Simulation summary

B2GP-PLYP-D3(BJ)//ωB97X-D3(BJ) predicts that the EI channel yielding rearranged C5HF6O2⁺ and neutral GeCl3 from gas-phase GeCl3(C5HF6O2), with 2 electrons outgoing (hfac: hexafluoroacetylacetonato) (remark: not checked against measurements) has a thermodynamic threshold (T = 0 K) of 13.15 eV.
r²SCAN gives a pair made of substitutional Ga and substitutional N in diamond-cubic Ge (Fd-3m, no. 227) (at the measured lattice, charge 0, C3v symmetry, local vibrational mode: the 2nd highest of 2) a wave number within the harmonic approximation of 397 1/cm, an ω_harm (64-site cell, 1 k-point) of 402 1/cm and a harmonic wavenumber after ¹⁴N → ¹⁵N isotopic substitution at the defect N atom of 385 1/cm.
ωB97M-V//ωB97X-D3(BJ) predicts that the gas-phase protolysis Nb((CH3)3CN)(N(CH3)2)3 + CH3CH(CH3)OH → Nb(CH3CH(CH3)O)((CH3)3CN)(N(CH3)2)2 + HN(CH3)2 (remark: this method missed its lab check on activation energies) has an enthalpic barrier at 298 K from infinitely separated reactants along the singlet reaction path of -27.7 kJ/mol.
transition-state theory on HSE06-D3(BJ)//r²SCAN+rVV10 gives the etch step SF6(g) → 2 F (each on 2 Hf) + SF4 (on 1 O), with the surface's O-Hf formed, and Hf-O parted (SF6 breaking its S-F bond) on bare monoclinic HfO2(001) (1.06 nm² cell) (remark: not checked against measurements; the surface is metastable, as it has a lower form) a log10 of the rate per empty site in s⁻¹ for gas-phase reactant at 1 Torr crossing the barrier at 25 °C of -16.4, a log10 of the rate per empty site in s⁻¹ for gas-phase reactant at 1 Torr crossing the barrier at 250 °C of -7.8, a log10 of the rate per empty site in s⁻¹ for gas-phase reactant at 1 Torr crossing the barrier at 600 °C of -3.0, a common logarithm of the elementary-step rate constant in s⁻¹ at 25 °C, referenced to the adsorbed state of -10.7, a common logarithm of the elementary-step rate constant in s⁻¹ at 250 °C, referenced to the adsorbed state of -0.2 and a common logarithm of the elementary-step rate constant in s⁻¹ at 600 °C, referenced to the adsorbed state of 5.5.